DFT results

## a-HfO2 (F coverage: 6.7 nm⁻²), reaction HfCl4 → HfCl3* + Cl* at a full inhibitor layer of aniline (bound by aniline → aniline*; 3.3 per nm²), less one molecule per cell,, 1.19 nm² supercell
optB88-vdW//r2SCAN+rVV10 results
remark: not checked against measurements; in the adsorbed product the ligand only bridges to the surface; one patch of a glass that a learned potential made; the slab has a lower form
ΔEr for forming the adsorbed products from the non-interacting reactants: -1.72 eV

## NH-terminated TiN(111) (a full NH monolayer on the sites of the next N layer), reaction N-H* + MoF6 → N-MoF5* + HF, 0.93 nm² supercell
optB88-vdW//r2SCAN+rVV10 results
remark: r2SCAN+rVV10 missed its lab check on barriers; crowded by its periodic images; the adsorbed molecule is an ion
activation barrier relative to the adsorbed state: 1.78 eV

## methylated amorphous SiO2 (a model of SiOCH), with 2.8 Si-CH3 and 1.4 OH per nm², carrying the product of O-H* + Mo(PhEt)2 → O-Mo(PhEt)(PhEt·H)*, reaction Mo(PhEt)(PhEt·H)* + H2 → MoH(PhEt)(PhEt·H)* + H* (with that H on an atom that held the fragment), 1.45 nm² supercell
r2SCAN+rVV10 results
remark: not checked against measurements; a lower path may exist; one patch of a glass that a learned potential made; the precursor's own reaction is doubtful; the slab may have a lower form
activation barrier relative to the adsorbed state: 1.11 eV
saddle-point energy relative to the isolated reactants: 1.03 eV

## bare Ru(0001), trihydrido(trimethylamine)aluminium adsorbed on a full inhibitor layer of butanethiol (bound by BuSH → C4H9S* + ½ H2; 5.7 per nm²), less one molecule per cell,, 1.57 nm² cell
transition-state theory on optB88-vdW//r2SCAN+rVV10 results
remark: not checked against measurements; with estimated vibrations
Arrhenius desorption activation energy of the intact molecule at 250 °C: 0.52 eV
log10 of the rate coefficient for molecular desorption in s⁻¹ at 150 °C: 10.1
log10 of the rate coefficient for molecular desorption in s⁻¹ at 250 °C: 11.3
log10 of the rate coefficient for molecular desorption in s⁻¹ at 350 °C: 12.1

## pristine Cu(111), reaction Mo(PhEt)2 → Mo(PhEt)* + PhEt* (Mo(PhEt)2 = bis(ethylbenzene)molybdenum), 1.48 nm² supercell
optB88-vdW//r2SCAN+rVV10 results
remark: r2SCAN+rVV10 missed its lab check on barriers; a structure isn't fully relaxed; the path was followed in a higher electronic state; the saddle covers only part of the step
saddle-point energy relative to the isolated reactants: -0.01 eV

## pristine W(110), reaction [C2H5S]* + Hf(NMe2)4 → NMe2* + [C2H5S]Hf(NMe2)3 (Hf(NMe2)4 = tetrakis(dimethylamido)hafnium) at a full inhibitor layer of diethyl disulfide (bound by Et2S2 → 2 C2H5S*; 2.7 per nm²), 1.48 nm² supercell
r2SCAN+rVV10 results
length of the reacting Hf–S bond in the transition-state structure: 2.69 Å
length of the reacting Hf–N bond in the transition-state structure: 2.27 Å
length of the reacting N–W bond in the transition-state structure: 2.77 Å
length of the reacting S–W bond in the transition-state structure: 3.62 Å

## Mo native oxide, modeled as a-MoO3 with 4.1 OH/nm², reaction O-H* + HfCl4 → O-HfCl3* + HCl at a full inhibitor layer of ethanol (bound by EtOH + OH* → C2H5O* + H2O; 3.4 per nm²), 1.46 nm² supercell
ωB97M-V//r2SCAN+rVV10 results
remark: not checked against measurements; from a constrained structure, not a true saddle; one patch of a glass that a learned potential made
saddle-point energy relative to the isolated reactants: -0.45 eV
inhibitor-induced shift in transition-state energy (inhibited minus uninhibited surface, each at its best site): -0.01 eV

## non-crystalline Al2O3 with 7.2 surface OH groups per square nanometer, (cyclopentadienyl)indium adsorbed on a full inhibitor layer of aniline (bound by aniline + OH* → C6H6N* + H2O; 4.5 per nm²), less one molecule per cell,, 1.11 nm² supercell
HSE06-D3(BJ)//r2SCAN+rVV10 results
remark: not checked against measurements; one patch of a glass that a learned potential made; the slab has a lower form
adsorption energy of the intact molecule, negative when bound: -0.49 eV

## bare WC(0001), ending in W, MoO2Cl2 adsorbed on a full inhibitor layer of (dimethylamino)trimethylsilane (bound by SiMe3(NMe2) → SiC4H12N* + CH3*; 1.1 per nm²), 0.88 nm² cell
optB88-vdW//r2SCAN+rVV10 results
remark: not checked against measurements
adsorption energy of the intact molecule, negative when bound: -3.66 eV

## β-Si3N4(0001) surface terminated with 6.0 Si-H and 6.0 NH groups per nm², reaction Si-H* + MoCl5 → Si-MoCl4* + HCl, 1.50 nm² supercell
r2SCAN+rVV10 results
remark: this method missed its lab check on barriers; an approximate top, which may be no true saddle
saddle-point energy relative to the isolated reactants: 0.56 eV

## amorphous WO3 with 4.1 OH/nm² (model of the native oxide on W), reaction C4H10O3P* + H2 → BuPO3H2 + H* at a full inhibitor layer of butylphosphonic acid (bound by BuPO3H2 + OH* → PC4H10O3* + H2O; 1.4 per nm²), at a gas pressure of 10 Pa, in a 1.46 nm² simulation cell
transition-state theory on rev-vdW-DF2//r2SCAN+rVV10 results
remark: r2SCAN+rVV10 missed its lab check on layers' densities and losses; a lower path may exist; one patch of a glass that a learned potential made; other bonds change too
log10 of the net rate per site in s⁻¹ at 150 °C, for this reaction in the absence of competing ones: -23.2
log10 of the net rate per site in s⁻¹ at 250 °C, for this reaction in the absence of competing ones: -18.3
log10 of the net rate per site in s⁻¹ at 350 °C, for this reaction in the absence of competing ones: -15.0
log10 of the net rate per site in s⁻¹ at 450 °C, for this reaction in the absence of competing ones: -12.6

## pristine Pt(111), reaction Ru(tmm)(CO)3 → Ru(tmm)(CO)2* + CO* (Ru(tmm)(CO)3 = tricarbonyl(trimethylenemethane)ruthenium) at a full inhibitor layer of pyridine (bound by pyridine → C5H4N* + ½ H2; 4.2 per nm²), less one molecule per cell,, 1.67 nm² supercell
optB88-vdW//r2SCAN+rVV10 results
remark: not checked against measurements; the inhibitors move aside, over an unknown barrier; the top may be a constrained point on the way into the layer
saddle-point energy relative to the isolated reactants: -0.04 eV
inhibitor-induced shift in transition-state energy (inhibited minus uninhibited surface, each at its best site): 2.99 eV

## amorphous RuO2 film on Ru(0001) bearing 3.8 OH/nm² (model of the native oxide on Ru), HfCl4 adsorbed on a full inhibitor layer of 3-hexyne (bound by hexyne → C6H10*; 0.6 per nm²), 1.57 nm² supercell
optB88-vdW//r2SCAN+rVV10 results
remark: not checked against measurements; its electronic state is in doubt; one patch of a glass that a learned potential made
adsorption energy of the intact molecule, negative when bound: -2.39 eV

## bare Mo(110), reaction C2H5S* → C2H5* + S* at a full inhibitor layer of diethyl disulfide (bound by Et2S2 → 2 C2H5S*; 2.6 per nm²), 1.54 nm² cell
transition-state theory on rev-vdW-DF2//r2SCAN+rVV10 results
remark: r2SCAN+rVV10 missed its lab check on layers' densities and losses; the loss may only thin the layer; the product can fall back, so it assumes a further step that takes 1 s; the products may lie far above their lowest places; with estimated vibrations
log10 of the net rate per site in s⁻¹ at 150 °C, for this reaction in the absence of competing ones: 8.1
log10 of the net rate per site in s⁻¹ at 250 °C, for this reaction in the absence of competing ones: 6.7
log10 of the net rate per site in s⁻¹ at 350 °C, for this reaction in the absence of competing ones: 5.5
log10 of the net rate per site in s⁻¹ at 450 °C, for this reaction in the absence of competing ones: 4.7

## hydroxylated rutile SnO2(110) carrying 4.7 terminal OH per nm² and 4.7 bridging OH per nm², MoCl5 adsorbed on a full inhibitor layer of (dimethylamino)trimethylsilane (bound by SiMe3(NMe2) + H* → SiC3H9* + C2H7N; 2.3 per nm²), less one molecule per cell,, 1.29 nm² supercell
HSE06-D3(BJ)//r2SCAN+rVV10 results
remark: not checked against measurements; sensitive to the slab's thickness
adsorption energy of the intact molecule, negative when bound: -1.59 eV

## Si(100)-(2×1), with one H on each dimer atom, carrying the product of Ru(chd)(CO)3 → Ru(chd)(CO)2* + CO, reaction RuH(chd)(CO)2* + H2 → RuH(chd)(CO)(H2)* + CO, at a gas pressure of 10 Pa, in a 1.18 nm² simulation cell
transition-state theory on optB88-vdW//r2SCAN+rVV10 results
remark: not checked against measurements; an unconfirmed saddle; other bonds change too; the saddle may be that of another motion; with estimated vibrations
activation energy for reaction out of the adsorbed state from the Arrhenius equation at 250 °C: 1.81 eV
base-10 logarithm of the unimolecular rate constant from the adsorbed state in s⁻¹ at 250 °C: -7.7
log10 of the reverse rate constant in s⁻¹ at 250 °C: 10.3
log10 of the fraction of impinging molecules that react at 250 °C: -20.1

## clean TiN(100) slab versus an a-Si3N4 slab with mixed termination (4.3 NH2 + 4.3 NH per nm²), initial uptake of SiH3(NSi2H6) with no inhibitor, precursor partial pressure 10 Pa
transition-state theory on rev-vdW-DF2//r2SCAN+rVV10 (no better than guessing on published processes) results
remark: this method missed its lab check on sticking probabilities; first steps on ideal surfaces, not a film's selectivity; one patch of a glass that a learned potential made; the limits are for a further step that takes 1 s or no time; the slab has a lower form; this approach missed its lab check on selectivity; uptake on Si3N4 may be too low; uptake on TiN(100) may be too high
lower bound on log10 of the TiN(100):Si3N4 uptake-rate ratio at 150 °C: 8.3
lower bound on log10 of the TiN(100):Si3N4 uptake-rate ratio at 250 °C: 6.3
lower bound on log10 of the TiN(100):Si3N4 uptake-rate ratio at 350 °C: 5.0
upper end of the estimated range of log10 of the TiN(100)-to-Si3N4 uptake rate ratio at 150 °C: 9.9

## hydroxylated (0001) face of hexagonal wurtzite ZnO with OH in bridging positions at 5.6 groups per nm², (cyclopentadienyl)tris(dimethylamido)hafnium adsorbed, at a gas pressure of 10 Pa, in a 1.08 nm² simulation cell
transition-state theory on HSE06-D3(BJ)//r2SCAN+rVV10 results
remark: not checked against measurements; a lower, reacted state exists; includes a rearrangement of the surface; the adsorbed molecule has a nearly broken bond; the polar slab has an unscreened field
log₁₀ of the equilibrium fractional surface coverage of the undissociated molecule at 250 °C, reactions excluded: 0.0

## hydroxylated monoclinic ZrO2 (-111) surface with a bridging OH density of 4.5 nm⁻², reaction O-[C3H9Si]* + HfCl4 → O-HfCl3* + [C3H9Si]Cl at a full inhibitor layer of (dimethylamino)trimethylsilane (bound by SiMe3(NMe2) + H* → SiC3H9* + C2H7N; 3.0 per nm²), at a gas pressure of 10 Pa, in a 1.33 nm² simulation cell
transition-state theory on ωB97M-V//r2SCAN+rVV10 results
remark: not checked against measurements; from a constrained structure, not a true saddle; the top may be a constrained point on the way into the layer; with estimated vibrations
activation energy for reaction out of the adsorbed state from the Arrhenius equation at 250 °C: 0.74 eV
base-10 logarithm of the unimolecular rate constant from the adsorbed state in s⁻¹ at 250 °C: 3.4
log10 of the fraction of impinging molecules that react at 250 °C: -10.3

## pristine Rh(111), MoO2Cl2 adsorbed on a full inhibitor layer of aniline (bound by aniline → C6H6N* + ½ H2; 3.0 per nm²), 0.99 nm² supercell
r2SCAN+rVV10 results
remark: not checked against measurements; r2SCAN+rVV10's magnetism here may be an artefact
adsorption energy of the intact molecule, negative when bound: -1.09 eV

## GaN(0001), with OH on three in four of the top Ga atoms and H2O on the rest, tetrakis(dimethylamido)hafnium adsorbed, 1.05 nm² cell, gas at 10 Pa
transition-state theory on optB88-vdW//r2SCAN+rVV10 results
remark: not checked against measurements; a lower, reacted state exists; the polar slab has an unscreened field; the slab has a lower form
log₁₀ of the equilibrium fractional surface coverage of the undissociated molecule at 250 °C, reactions excluded: -8.3